Simulation summary

r²SCAN shifted to the HSE06 gap predicts that NaAlF5 in C2/c has a linear absorption coefficient (direct transitions, 589 nm) of 12 per μm.
r²SCAN shifted to the HSE06 gap predicts that Li4NpS5 in I4/m has a linear absorption coefficient (direct transitions, 589 nm) of 14 per μm and a photovoltaic efficiency limit of a 0.5 μm film from direct optical transitions of 29.3 %.
r²SCAN shifted to the HSE06 gap predicts that CsAuF3 (cesium gold fluoride) in C2/m, monoclinic has a linear absorption coefficient (direct transitions, 589 nm) of 3.1 per μm.
r²SCAN+rVV10 shifted to the HSE06 gap predicts that Rb2U2SnTe6 (rubidium uranium tin telluride) in C2/m, monoclinic has a linear absorption coefficient (direct transitions, 589 nm) of 23 per μm.
r²SCAN shifted to the HSE06 gap+SOC predicts that CdTeAt in C2/m, monoclinic has a linear absorption coefficient (direct transitions, 589 nm) of 9.6 per μm.
r²SCAN+U shifted to the HSE06 gap gives ScHfV2O6 (scandium hafnium vanadium oxide) in P1, triclinic a linear absorption coefficient (direct transitions, 589 nm) of 32 per μm.
r²SCAN+U shifted to the HSE06 gap predicts that LiFe3O4 (lithium iron oxide) in P-1, triclinic has a linear absorption coefficient (direct transitions, 589 nm) of 9.6 per μm.
r²SCAN+rVV10 shifted to the HSE06 gap gives SiS in Cmc21, orthorhombic a linear absorption coefficient (direct transitions, 589 nm) of 4.5 per μm.
r²SCAN shifted to the HSE06 gap predicts that K3NaPd2F9 (potassium sodium palladium fluoride) in P-3m1, trigonal has a linear absorption coefficient (direct transitions, 589 nm) of 26 per μm.
r²SCAN shifted to the HSE06 gap predicts that La4O4Te3 in Amm2, orthorhombic has a linear absorption coefficient (direct transitions, 589 nm) of 36 per μm.
r²SCAN+rVV10 shifted to the HSE06 gap gives In2Te3 (indium telluride) in Cm, monoclinic a linear absorption coefficient (direct transitions, 589 nm) of 44 per μm.
r²SCAN+rVV10 shifted to the HSE06 gap predicts that FrRbAs3 (francium rubidium arsenide) in Fmmm, orthorhombic has a linear absorption coefficient (direct transitions, 589 nm) of 27 per μm.
r²SCAN+rVV10 shifted to the HSE06 gap gives TiS3 (titanium sulfide) in P21/m, monoclinic a linear absorption coefficient (direct transitions, 589 nm) of 11 per μm.
r²SCAN+U shifted to the HSE06 gap predicts that NiPd2O6Se in C2/c, monoclinic has a linear absorption coefficient (direct transitions, 589 nm) of 46 per μm.
r²SCAN+rVV10 shifted to the HSE06 gap gives PdNaH2F8 in P-1, triclinic a linear absorption coefficient (direct transitions, 589 nm) of 23 per μm.
r²SCAN+rVV10 shifted to the HSE06 gap gives C4H6NiS6 in P21/c a linear absorption coefficient (direct transitions, 589 nm) of 5.8 per μm.
r²SCAN shifted to the HSE06 gap predicts that Ag2PbCuF8 (silver lead copper fluoride) in P-1, triclinic has a linear absorption coefficient (direct transitions, 589 nm) of 37 per μm.
r²SCAN+rVV10 shifted to the HSE06 gap gives Cs2BaSn2Se4 (cesium barium tin selenide) in C2/m, monoclinic a linear absorption coefficient (direct transitions, 589 nm) of 12 per μm.
r²SCAN+U+rVV10 shifted to the HSE06 gap predicts that K4W2OCl10 in I4/mmm has a linear absorption coefficient (direct transitions, 589 nm) of 44 per μm.
r²SCAN shifted to the HSE06 gap predicts that RhSrSbO6 in P312, trigonal has a linear absorption coefficient (direct transitions, 589 nm) of 22 per μm.
r²SCAN+rVV10 shifted to the HSE06 gap gives RbTiSe2S in P-1 a linear absorption coefficient (direct transitions, 589 nm) of 8.1 per μm.
r²SCAN+rVV10 shifted to the HSE06 gap predicts that Tl2AgICl6 in C2/m has a linear absorption coefficient (direct transitions, 589 nm) of 21 per μm.
r²SCAN+rVV10 shifted to the HSE06 gap predicts that K3SnTe3 (potassium tin telluride) in P21/c, monoclinic has a linear absorption coefficient (direct transitions, 589 nm) of 4.7 per μm.
r²SCAN+rVV10 shifted to the HSE06 gap gives C18H10F6 in P-1, triclinic a linear absorption coefficient (direct transitions, 589 nm) of 18 per μm.
r²SCAN shifted to the HSE06 gap+SOC predicts that Np2O5Cl4 in P-1, triclinic has a linear absorption coefficient (direct transitions, 589 nm) of 5.8 per μm.
r²SCAN+rVV10 shifted to the HSE06 gap gives VKOBr4 in C2, monoclinic a linear absorption coefficient (direct transitions, 589 nm) of 8.9 per μm.
r²SCAN+rVV10 shifted to the HSE06 gap predicts that FrCuCl4 (francium copper chloride) in C2/c, monoclinic has a linear absorption coefficient (direct transitions, 589 nm) of 5.6 per μm.
r²SCAN+U shifted to the HSE06 gap gives KUCl4 (potassium uranium chloride) in C2/c, monoclinic a linear absorption coefficient (direct transitions, 589 nm) of 3.0 per μm.
r²SCAN+rVV10 shifted to the HSE06 gap predicts that CsMnAmSe3 in Cmcm has a linear absorption coefficient (direct transitions, 589 nm) of 8.0 per μm.
r²SCAN+rVV10 shifted to the HSE06 gap predicts that SmHoCl3 in C2/m has a linear absorption coefficient (direct transitions, 589 nm) of 27 per μm.
r²SCAN shifted to the HSE06 gap predicts that Y3SbS6 in Cmc21, orthorhombic has a linear absorption coefficient (direct transitions, 589 nm) of 8.1 per μm.
r²SCAN+rVV10 shifted to the HSE06 gap predicts that HgZnCl2 in I4/mcm has a linear absorption coefficient (direct transitions, 589 nm) of 26 per μm.